Simulation summary

Formula  Space group  System  Method  Result  expt.
GaAgSr2  P4/mmm, tetragonal  -  PBEsol  formation energy per atom -0.27 eV per atom  -
Cu5Rh4  I4/mmm, tetragonal  Al dopant on a Cu site (AlCu) (next to 4 Cu and 8 Rh), 1 in every 15 substituted  HSE06  N(E) within ~0.4 eV of E_F 0.632 states/eV per atom  -
Ba3Sb2P  P-62m, hexagonal  neutral interstitial P (P_i), 36-atom supercell  HSE06  calculated widest DOS gap near the Fermi level E_F 0.546 eV; calculated ε(lowest unoccupied) − ε(highest occupied) 0.000 eV  -
(110) BiPd5Mg4 surface  P4/mmm, tetragonal  film 9.1 angstroms in thickness  r²SCAN  avg. NN distance r_NN 2.691 Å; geometric slab thickness excluding atomic radii 7.264 Å; minimum interatomic distance 2.573 Å  -
AlAg2Ca5  Fmmm, orthorhombic  Sn dopant on an Al site (SnAl), 1 in every 4 substituted  PBEsol  ΔE_sub -1.41 eV  -
MgCaGe  Pnma, orthorhombic  -  HSE06  volume per atom 23.3 Å3/atom  -
(110) GaHf3N surface  Cmcm, orthorhombic  film 12.7 angstroms in thickness  HSE06  N(E) within ~0.2 eV of E_F 0.492 states/eV per atom  -
(110) Rh2NbCa surface  P4/mmm, tetragonal  film 6.7 angstroms in thickness  r²SCAN  avg. NN distance r_NN 2.719 Å; geometric slab thickness excluding atomic radii 5.400 Å; minimum interatomic distance 2.527 Å  -
MoNCl3  P-1, triclinic  neutral Mo vacancy (VMo) (site 2 of 2), 40-atom supercell  rVV10  calculated widest DOS gap near the Fermi level E_F 0.665 eV; calculated ε(lowest unoccupied) − ε(highest occupied) 0.665 eV  -
(101) Ir5MoV4 surface  P4/mmm, tetragonal  film 10.8 angstroms in thickness  HSE06  calculated band-gap energy 0.00 eV  -
Sc2SiS  Cmcm, orthorhombic  As dopant on a Si site (AsSi), 1 in every 8 substituted  r²SCAN  ΔE_sub -0.42 eV  -
AlPd3  I4/mcm, tetragonal  Sn dopant on an Al site (SnAl), 1 in every 8 substituted  r²SCAN  ΔE_sub 0.78 eV  -
Ti3W2Zn  P4/mmm  (110) surface, 4.5 Å film  PET-OMat-S (machine-learned potential)  E_surf 2.00 J/m2  -
(110) Ni5Ir4 surface  I4/mmm, tetragonal  film 11.0 angstroms in thickness  vdW-DF2  work function 5.09 eV  -
CrLiSe2  -  (11-20) film, parent-cubic {110} orientation, thickness of about 7 Å, with replacement of the outermost lithium by sodium  HSE06  net magnetization 0.75 μB/atom  -
Ir3Ca5O12  P-62m, hexagonal  -  rev-vdW-DF2  N(E) within ~0.4 eV of E_F 0.544 states/eV per atom  -
Zn6Y2Ge3  P31m, trigonal  neutral interstitial Ge (Ge_i), 33-atom supercell  r²SCAN  largest displacement magnitude among host-lattice atoms 0.617 Å  -
(11-20) ScRbS2 surface  R-3m, rhombohedral  film 5.7 angstroms in thickness  PBEsol  E_surf 0.64 J/m2  -
VTiZr2C4  R3m, rhombohedral  W dopant on a vanadium site (W_V), 1 in every 4 substituted  r²SCAN  unit-cell parameter a 3.184 Å; cell parameter along the c axis 31.02 Å; average bond length at the dopant site (6 nearest neighbors) 2.185 Å; volumetric strain based on volume per atom 0.726 %  -
Al2Ga4Te3S3  Cm  -  PET-OMat-S+D3(BJ) (machine-learned potential)  shear modulus (VRH average) 17.09 GPa; Hill Young's modulus E_H 42.16 GPa; maximum zone-centre vibrational frequency of the computational cell 449.9 cm^-1; Poisson's ratio from the Hill-averaged bulk and shear moduli 0.234  -
Pt8Sc2As  P4/mmm, tetragonal  neutral Sc vacancy (VSc), vs. pure elements, 33 atoms/cell  SevenNet-l3i5 (machine-learned potential)  formation energy 4.76 eV  -
epsilon-Co3N  -  Zn dopant on a Co site (ZnCo), 1 in every 18 substituted  HSEsol  net spin magnetisation per cell 23 Bohr magnetons; largest local spin magnetic moment μ_spin 1.664 Bohr magnetons  -
elpasolite CrNaRb2F6  -  -  HSE06  unit-cell parameter a 8.477 Å; density 3.924 g/cc; avg. NN distance r_NN 2.175 Å; minimum interatomic distance 1.918 Å  a = 8.418 Å (cubic elpasolite)
V6Ge2P  P31m  -  LDA  N(E) within ~0.4 eV of E_F 0.898 states/eV per atom  -